Simulation summary

Within r2SCAN, Ca6Au2Si9 (Fmm2) is found to have a magnetic moment of 0.00 μB/atom.
Cu3VSe4 (copper vanadium selenide) (P-43m) was studied in r2SCAN, where its magnetic moment equals 0.00 μB/atom.
LiTiPt2 (Fm-3m) was studied in r2SCAN, where its magnetic moment equals 0.00 μB/atom.
MgIn4As4Te (C2/m) was studied in r²SCAN+rVV10, where its magnetic moment equals 0.00 μB/atom.